Calculated properties

Task: estimate the Boltzmann equation in PET-MAD, on a structure that the potential relaxed and DFT didn't result for trigonal ordered Mg0.5Zn0.5O (space group P3m1, no. 156) (temperature: 300, grain: 20).
Answer: MLIP-BTE fraction of phonon thermal conductivity arising from intermode tunneling at room temperature 0.27 %, fraction of the scattering of heat-carrying phonons arising from four-phonon (4ph) processes at room temperature in a Boltzmann transport calculation with a machine learning interatomic potential (MLIP) 6.7 %, thermal-conductivity-weighted median phonon mean free path at room temperature from the BTE with a machine-learning interatomic potential 75.4 nm, κ_lat (a axis, 300 K, MLIP-BTE) 48.87 W/(m K), BTE-calculated LTC along the b axis at room temperature using a machine-learning force field (MLFF) 48.87 W/(m K) and lattice contribution to the c-axis thermal conductivity at room temperature from Boltzmann transport theory with a machine learning potential (MLP) 37.55 W/(m K)

Q: What does Boltzmann equation in PET-OMat, on a structure that the potential relaxed and DFT didn't give for KVO2 (space group C2/m) (temperature: 300)?
A: The MLIP-BTE fraction of phonon thermal conductivity arising from intermode tunneling at room temperature is 4.29 %, the fraction of the scattering of heat-carrying phonons arising from four-phonon (4ph) processes at room temperature in a Boltzmann transport calculation with a machine learning interatomic potential (MLIP) is 7.1 %, the thermal-conductivity-weighted median phonon mean free path at room temperature from the BTE with a machine-learning interatomic potential is 7.5 nm, the κ_lat (a axis, 300 K, MLIP-BTE) is 7.90 W/(m K), the BTE-calculated LTC along the b axis at room temperature using a machine-learning force field (MLFF) is 7.56 W/(m K) and the lattice contribution to the c-axis thermal conductivity at room temperature from Boltzmann transport theory with a machine learning potential (MLP) is 5.40 W/(m K).

Q: What does Boltzmann equation in PET-MAD, on a structure that the potential relaxed and DFT didn't give for rhombohedral Cu3ScSe3 (space group R-3, no. 148) (temperature: 300)?
A: The MLIP-BTE fraction of phonon thermal conductivity arising from intermode tunneling at room temperature is 20.42 %, the fraction of the scattering of heat-carrying phonons arising from four-phonon (4ph) processes at room temperature in a Boltzmann transport calculation with a machine learning interatomic potential (MLIP) is 17.0 %, the thermal-conductivity-weighted median phonon mean free path at room temperature from the BTE with a machine-learning interatomic potential is 18.3 nm, the κ_lat (a axis, 300 K, MLIP-BTE) is 1.15 W/(m K), the BTE-calculated LTC along the b axis at room temperature using a machine-learning force field (MLFF) is 1.15 W/(m K) and the lattice contribution to the c-axis thermal conductivity at room temperature from Boltzmann transport theory with a machine learning potential (MLP) is 1.58 W/(m K).

In the lab, AgGaSe2 (I-42d) shows a thermal conductivity of 1.1 W/(m K) (single crystal, in the basal plane) and a thermal conductivity of 1 W/(m K) (single crystal, along c).
Task: estimate the Boltzmann equation in PET-MAD, on a structure that the potential relaxed and DFT didn't result for chalcopyrite AgGaSe2 (space group I-42d) (temperature: 300).
Answer: MLIP-BTE fraction of phonon thermal conductivity arising from intermode tunneling at room temperature 13.11 %, fraction of the scattering of heat-carrying phonons arising from four-phonon (4ph) processes at room temperature in a Boltzmann transport calculation with a machine learning interatomic potential (MLIP) 28.5 %, thermal-conductivity-weighted median phonon mean free path at room temperature from the BTE with a machine-learning interatomic potential 10.3 nm, κ_lat (a axis, 300 K, MLIP-BTE) 0.94 W/(m K), BTE-calculated LTC along the b axis at room temperature using a machine-learning force field (MLFF) 0.94 W/(m K) and lattice contribution to the c-axis thermal conductivity at room temperature from Boltzmann transport theory with a machine learning potential (MLP) 0.83 W/(m K)

Task: estimate the Boltzmann equation in PET-MAD, on a structure that the potential relaxed and DFT didn't result for cubic lanthanum hafnium oxide (space group Fd-3m, no. 227) (temperature: 300).
Answer: MLIP-BTE fraction of phonon thermal conductivity arising from intermode tunneling at room temperature 25.41 %, fraction of the scattering of heat-carrying phonons arising from four-phonon (4ph) processes at room temperature in a Boltzmann transport calculation with a machine learning interatomic potential (MLIP) 14.8 %, thermal-conductivity-weighted median phonon mean free path at room temperature from the BTE with a machine-learning interatomic potential 5.0 nm, κ_lat (a axis, 300 K, MLIP-BTE) 2.32 W/(m K), BTE-calculated LTC along the b axis at room temperature using a machine-learning force field (MLFF) 2.32 W/(m K) and lattice contribution to the c-axis thermal conductivity at room temperature from Boltzmann transport theory with a machine learning potential (MLP) 2.32 W/(m K)

Q: What does Boltzmann equation in PET-MAD, on a structure that the potential relaxed and DFT didn't give for Rb2Si4O9 (space group P-1) (temperature: 300)?
A: The MLIP-BTE fraction of phonon thermal conductivity arising from intermode tunneling at room temperature is 36.60 %, the fraction of the scattering of heat-carrying phonons arising from four-phonon (4ph) processes at room temperature in a Boltzmann transport calculation with a machine learning interatomic potential (MLIP) is 22.9 %, the thermal-conductivity-weighted median phonon mean free path at room temperature from the BTE with a machine-learning interatomic potential is 1.7 nm, the κ_lat (a axis, 300 K, MLIP-BTE) is 1.92 W/(m K), the BTE-calculated LTC along the b axis at room temperature using a machine-learning force field (MLFF) is 0.70 W/(m K) and the lattice contribution to the c-axis thermal conductivity at room temperature from Boltzmann transport theory with a machine learning potential (MLP) is 0.98 W/(m K).

Q: What does Boltzmann equation in PET-MAD, on a structure that the potential relaxed and DFT didn't give for rhombohedral HgBe4Te5 (space group R3m, no. 160) (temperature: 300)?
A: The MLIP-BTE fraction of phonon thermal conductivity arising from intermode tunneling at room temperature is 1.73 %, the fraction of the scattering of heat-carrying phonons arising from four-phonon (4ph) processes at room temperature in a Boltzmann transport calculation with a machine learning interatomic potential (MLIP) is 13.3 %, the thermal-conductivity-weighted median phonon mean free path at room temperature from the BTE with a machine-learning interatomic potential is 30.7 nm, the κ_lat (a axis, 300 K, MLIP-BTE) is 7.53 W/(m K), the BTE-calculated LTC along the b axis at room temperature using a machine-learning force field (MLFF) is 7.53 W/(m K) and the lattice contribution to the c-axis thermal conductivity at room temperature from Boltzmann transport theory with a machine learning potential (MLP) is 1.52 W/(m K).

Q: What does Boltzmann equation in PET-MAD, on a structure that the potential relaxed and DFT didn't give for hexagonal Zn2Mo3O8 (space group P6_3mc, no. 186) (temperature: 300)?
A: The MLIP-BTE fraction of phonon thermal conductivity arising from intermode tunneling at room temperature is 3.24 %, the fraction of the scattering of heat-carrying phonons arising from four-phonon (4ph) processes at room temperature in a Boltzmann transport calculation with a machine learning interatomic potential (MLIP) is 4.0 %, the thermal-conductivity-weighted median phonon mean free path at room temperature from the BTE with a machine-learning interatomic potential is 53.9 nm, the κ_lat (a axis, 300 K, MLIP-BTE) is 10.76 W/(m K), the BTE-calculated LTC along the b axis at room temperature using a machine-learning force field (MLFF) is 10.76 W/(m K) and the lattice contribution to the c-axis thermal conductivity at room temperature from Boltzmann transport theory with a machine learning potential (MLP) is 6.13 W/(m K).

Q: What does Boltzmann equation in PET-MAD, on a structure that the potential relaxed and DFT didn't give for BaMgNiPtO6 (space group P-31m) (temperature: 300)?
A: The MLIP-BTE fraction of phonon thermal conductivity arising from intermode tunneling at room temperature is 2.30 %, the fraction of the scattering of heat-carrying phonons arising from four-phonon (4ph) processes at room temperature in a Boltzmann transport calculation with a machine learning interatomic potential (MLIP) is 3.0 %, the thermal-conductivity-weighted median phonon mean free path at room temperature from the BTE with a machine-learning interatomic potential is 22.4 nm, the κ_lat (a axis, 300 K, MLIP-BTE) is 14.13 W/(m K), the BTE-calculated LTC along the b axis at room temperature using a machine-learning force field (MLFF) is 14.13 W/(m K) and the lattice contribution to the c-axis thermal conductivity at room temperature from Boltzmann transport theory with a machine learning potential (MLP) is 3.34 W/(m K).

Q: What does Boltzmann equation in PET-MAD, on a structure that the potential relaxed and DFT didn't give for tetragonal MgCoAlO4 (space group P4_122, no. 91) (temperature: 300)?
A: The MLIP-BTE fraction of phonon thermal conductivity arising from intermode tunneling at room temperature is 2.04 %, the fraction of the scattering of heat-carrying phonons arising from four-phonon (4ph) processes at room temperature in a Boltzmann transport calculation with a machine learning interatomic potential (MLIP) is 1.8 %, the thermal-conductivity-weighted median phonon mean free path at room temperature from the BTE with a machine-learning interatomic potential is 156.4 nm, the κ_lat (a axis, 300 K, MLIP-BTE) is 38.15 W/(m K), the BTE-calculated LTC along the b axis at room temperature using a machine-learning force field (MLFF) is 38.15 W/(m K) and the lattice contribution to the c-axis thermal conductivity at room temperature from Boltzmann transport theory with a machine learning potential (MLP) is 44.53 W/(m K).

Q: What does Boltzmann equation in PET-MAD, on a structure that the potential relaxed and DFT didn't give for Li2CuSb (space group F-43m) (temperature: 300)?
A: The MLIP-BTE fraction of phonon thermal conductivity arising from intermode tunneling at room temperature is 4.95 %, the fraction of the scattering of heat-carrying phonons arising from four-phonon (4ph) processes at room temperature in a Boltzmann transport calculation with a machine learning interatomic potential (MLIP) is 26.9 %, the thermal-conductivity-weighted median phonon mean free path at room temperature from the BTE with a machine-learning interatomic potential is 14.9 nm, the κ_lat (a axis, 300 K, MLIP-BTE) is 4.41 W/(m K), the BTE-calculated LTC along the b axis at room temperature using a machine-learning force field (MLFF) is 4.41 W/(m K) and the lattice contribution to the c-axis thermal conductivity at room temperature from Boltzmann transport theory with a machine learning potential (MLP) is 4.41 W/(m K).

Task: estimate the Boltzmann equation in PET-MAD, on a structure that the potential relaxed and DFT didn't result for LuOAt (space group P4/nmm) (temperature: 300).
Answer: MLIP-BTE fraction of phonon thermal conductivity arising from intermode tunneling at room temperature 2.00 %, fraction of the scattering of heat-carrying phonons arising from four-phonon (4ph) processes at room temperature in a Boltzmann transport calculation with a machine learning interatomic potential (MLIP) 6.0 %, thermal-conductivity-weighted median phonon mean free path at room temperature from the BTE with a machine-learning interatomic potential 10.7 nm, κ_lat (a axis, 300 K, MLIP-BTE) 6.77 W/(m K), BTE-calculated LTC along the b axis at room temperature using a machine-learning force field (MLFF) 6.77 W/(m K) and lattice contribution to the c-axis thermal conductivity at room temperature from Boltzmann transport theory with a machine learning potential (MLP) 0.63 W/(m K)

Task: estimate the Boltzmann equation in PET-MAD, on a structure that the potential relaxed and DFT didn't result for rhombohedral tellurium trioxide (space group R-3c, no. 167) (temperature: 300).
Answer: MLIP-BTE fraction of phonon thermal conductivity arising from intermode tunneling at room temperature 1.00 %, fraction of the scattering of heat-carrying phonons arising from four-phonon (4ph) processes at room temperature in a Boltzmann transport calculation with a machine learning interatomic potential (MLIP) 2.0 %, thermal-conductivity-weighted median phonon mean free path at room temperature from the BTE with a machine-learning interatomic potential 93.7 nm, κ_lat (a axis, 300 K, MLIP-BTE) 50.69 W/(m K), BTE-calculated LTC along the b axis at room temperature using a machine-learning force field (MLFF) 50.69 W/(m K) and lattice contribution to the c-axis thermal conductivity at room temperature from Boltzmann transport theory with a machine learning potential (MLP) 77.71 W/(m K)

Q: What does Boltzmann equation in PET-MAD, on a structure that the potential relaxed and DFT didn't give for orthorhombic Cs2Zn3Te4 (space group Ibam, no. 72) (temperature: 300)?
A: The MLIP-BTE fraction of phonon thermal conductivity arising from intermode tunneling at room temperature is 18.42 %, the fraction of the scattering of heat-carrying phonons arising from four-phonon (4ph) processes at room temperature in a Boltzmann transport calculation with a machine learning interatomic potential (MLIP) is 15.3 %, the thermal-conductivity-weighted median phonon mean free path at room temperature from the BTE with a machine-learning interatomic potential is 10.1 nm, the κ_lat (a axis, 300 K, MLIP-BTE) is 0.82 W/(m K), the BTE-calculated LTC along the b axis at room temperature using a machine-learning force field (MLFF) is 0.77 W/(m K) and the lattice contribution to the c-axis thermal conductivity at room temperature from Boltzmann transport theory with a machine learning potential (MLP) is 0.49 W/(m K).

Q: What does Boltzmann equation in PET-MAD, on a structure that the potential relaxed and DFT didn't give for monoclinic ordered HfTe0.75Se1.25 (space group Pm, no. 6) (temperature: 300)?
A: The MLIP-BTE fraction of phonon thermal conductivity arising from intermode tunneling at room temperature is 3.46 %, the fraction of the scattering of heat-carrying phonons arising from four-phonon (4ph) processes at room temperature in a Boltzmann transport calculation with a machine learning interatomic potential (MLIP) is 8.0 %, the thermal-conductivity-weighted median phonon mean free path at room temperature from the BTE with a machine-learning interatomic potential is 60.7 nm, the κ_lat (a axis, 300 K, MLIP-BTE) is 3.87 W/(m K), the BTE-calculated LTC along the b axis at room temperature using a machine-learning force field (MLFF) is 6.73 W/(m K) and the lattice contribution to the c-axis thermal conductivity at room temperature from Boltzmann transport theory with a machine learning potential (MLP) is 0.79 W/(m K).

Task: estimate the Boltzmann equation in PET-MAD, on a structure that the potential relaxed and DFT didn't result for Ag2MgSnTe4 (space group I-4) (temperature: 300).
Answer: MLIP-BTE fraction of phonon thermal conductivity arising from intermode tunneling at room temperature 5.28 %, fraction of the scattering of heat-carrying phonons arising from four-phonon (4ph) processes at room temperature in a Boltzmann transport calculation with a machine learning interatomic potential (MLIP) 25.2 %, thermal-conductivity-weighted median phonon mean free path at room temperature from the BTE with a machine-learning interatomic potential 76.2 nm, κ_lat (a axis, 300 K, MLIP-BTE) 1.35 W/(m K), BTE-calculated LTC along the b axis at room temperature using a machine-learning force field (MLFF) 1.35 W/(m K) and lattice contribution to the c-axis thermal conductivity at room temperature from Boltzmann transport theory with a machine learning potential (MLP) 1.29 W/(m K)

Q: What does Boltzmann equation in PET-MAD, on a structure that the potential relaxed and DFT didn't give for AgCuVO4 (space group Pnma) (temperature: 300)?
A: The MLIP-BTE fraction of phonon thermal conductivity arising from intermode tunneling at room temperature is 30.60 %, the fraction of the scattering of heat-carrying phonons arising from four-phonon (4ph) processes at room temperature in a Boltzmann transport calculation with a machine learning interatomic potential (MLIP) is 15.8 %, the thermal-conductivity-weighted median phonon mean free path at room temperature from the BTE with a machine-learning interatomic potential is 5.9 nm, the κ_lat (a axis, 300 K, MLIP-BTE) is 1.32 W/(m K), the BTE-calculated LTC along the b axis at room temperature using a machine-learning force field (MLFF) is 1.76 W/(m K) and the lattice contribution to the c-axis thermal conductivity at room temperature from Boltzmann transport theory with a machine learning potential (MLP) is 1.34 W/(m K).

Q: What does Boltzmann equation in PET-MAD, on a structure that the potential relaxed and DFT didn't give for tetragonal ScNbIr2Bi2 (space group P-4m2, no. 115) (temperature: 300, grain: 50)?
A: The MLIP-BTE fraction of phonon thermal conductivity arising from intermode tunneling at room temperature is 0.67 %, the fraction of the scattering of heat-carrying phonons arising from four-phonon (4ph) processes at room temperature in a Boltzmann transport calculation with a machine learning interatomic potential (MLIP) is 7.1 %, the thermal-conductivity-weighted median phonon mean free path at room temperature from the BTE with a machine-learning interatomic potential is 52.2 nm, the κ_lat (a axis, 300 K, MLIP-BTE) is 6.50 W/(m K), the BTE-calculated LTC along the b axis at room temperature using a machine-learning force field (MLFF) is 6.50 W/(m K) and the lattice contribution to the c-axis thermal conductivity at room temperature from Boltzmann transport theory with a machine learning potential (MLP) is 6.27 W/(m K).

Task: estimate the Boltzmann equation in PET-MAD, on a structure that the potential relaxed and DFT didn't result for orthorhombic NiPtS2 (space group Pmna, no. 53) (temperature: 300).
Answer: MLIP-BTE fraction of phonon thermal conductivity arising from intermode tunneling at room temperature 0.30 %, fraction of the scattering of heat-carrying phonons arising from four-phonon (4ph) processes at room temperature in a Boltzmann transport calculation with a machine learning interatomic potential (MLIP) 8.1 %, thermal-conductivity-weighted median phonon mean free path at room temperature from the BTE with a machine-learning interatomic potential 122.8 nm, κ_lat (a axis, 300 K, MLIP-BTE) 25.12 W/(m K), BTE-calculated LTC along the b axis at room temperature using a machine-learning force field (MLFF) 29.00 W/(m K) and lattice contribution to the c-axis thermal conductivity at room temperature from Boltzmann transport theory with a machine learning potential (MLP) 33.29 W/(m K)

Task: estimate the Boltzmann equation in PET-OMat, on a structure that the potential relaxed and DFT didn't result for BaCaAl2V2Si2O12 (space group P-1) (temperature: 300).
Answer: MLIP-BTE fraction of phonon thermal conductivity arising from intermode tunneling at room temperature 26.86 %, fraction of the scattering of heat-carrying phonons arising from four-phonon (4ph) processes at room temperature in a Boltzmann transport calculation with a machine learning interatomic potential (MLIP) 8.8 %, thermal-conductivity-weighted median phonon mean free path at room temperature from the BTE with a machine-learning interatomic potential 2.5 nm, κ_lat (a axis, 300 K, MLIP-BTE) 3.41 W/(m K), BTE-calculated LTC along the b axis at room temperature using a machine-learning force field (MLFF) 3.31 W/(m K) and lattice contribution to the c-axis thermal conductivity at room temperature from Boltzmann transport theory with a machine learning potential (MLP) 0.66 W/(m K)

Task: estimate the Boltzmann equation in PET-MAD, on a structure that the potential relaxed and DFT didn't result for tetragonal ZnBe2S3 (space group I-4m2, no. 119) (temperature: 300).
Answer: MLIP-BTE fraction of phonon thermal conductivity arising from intermode tunneling at room temperature 0.36 %, fraction of the scattering of heat-carrying phonons arising from four-phonon (4ph) processes at room temperature in a Boltzmann transport calculation with a machine learning interatomic potential (MLIP) 5.5 %, thermal-conductivity-weighted median phonon mean free path at room temperature from the BTE with a machine-learning interatomic potential 234.9 nm, κ_lat (a axis, 300 K, MLIP-BTE) 38.64 W/(m K), BTE-calculated LTC along the b axis at room temperature using a machine-learning force field (MLFF) 38.64 W/(m K) and lattice contribution to the c-axis thermal conductivity at room temperature from Boltzmann transport theory with a machine learning potential (MLP) 20.48 W/(m K)

In the lab, InSb (F-43m) shows a thermal conductivity of 0.18 W/(cm K) (300 K) and a thermal conductivity of 18 W/(m K) (zincblende, 298 K).
Q: What does Boltzmann equation in PET-MAD, on a structure that the potential relaxed and DFT didn't give for cubic indium(III) antimonide (space group F-43m, no. 216) (temperature: 300)?
A: The MLIP-BTE fraction of phonon thermal conductivity arising from intermode tunneling at room temperature is 1.15 %, the fraction of the scattering of heat-carrying phonons arising from four-phonon (4ph) processes at room temperature in a Boltzmann transport calculation with a machine learning interatomic potential (MLIP) is 19.7 %, the thermal-conductivity-weighted median phonon mean free path at room temperature from the BTE with a machine-learning interatomic potential is 316.8 nm, the κ_lat (a axis, 300 K, MLIP-BTE) is 16.64 W/(m K), the BTE-calculated LTC along the b axis at room temperature using a machine-learning force field (MLFF) is 16.64 W/(m K) and the lattice contribution to the c-axis thermal conductivity at room temperature from Boltzmann transport theory with a machine learning potential (MLP) is 16.64 W/(m K).

Task: estimate the Boltzmann equation in PET-MAD, on a structure that the potential relaxed and DFT didn't result for trigonal CaVAsO6 (space group P312, no. 149) (temperature: 300).
Answer: MLIP-BTE fraction of phonon thermal conductivity arising from intermode tunneling at room temperature 9.67 %, fraction of the scattering of heat-carrying phonons arising from four-phonon (4ph) processes at room temperature in a Boltzmann transport calculation with a machine learning interatomic potential (MLIP) 9.6 %, thermal-conductivity-weighted median phonon mean free path at room temperature from the BTE with a machine-learning interatomic potential 17.4 nm, κ_lat (a axis, 300 K, MLIP-BTE) 5.91 W/(m K), BTE-calculated LTC along the b axis at room temperature using a machine-learning force field (MLFF) 5.91 W/(m K) and lattice contribution to the c-axis thermal conductivity at room temperature from Boltzmann transport theory with a machine learning potential (MLP) 3.39 W/(m K)

Q: What does Boltzmann equation in PET-MAD, on a structure that the potential relaxed and DFT didn't give for tetragonal Be2Si5S12 (space group P-42m, no. 111) (temperature: 300)?
A: The MLIP-BTE fraction of phonon thermal conductivity arising from intermode tunneling at room temperature is 4.20 %, the fraction of the scattering of heat-carrying phonons arising from four-phonon (4ph) processes at room temperature in a Boltzmann transport calculation with a machine learning interatomic potential (MLIP) is 8.6 %, the thermal-conductivity-weighted median phonon mean free path at room temperature from the BTE with a machine-learning interatomic potential is 32.0 nm, the κ_lat (a axis, 300 K, MLIP-BTE) is 4.14 W/(m K), the BTE-calculated LTC along the b axis at room temperature using a machine-learning force field (MLFF) is 4.14 W/(m K) and the lattice contribution to the c-axis thermal conductivity at room temperature from Boltzmann transport theory with a machine learning potential (MLP) is 10.73 W/(m K).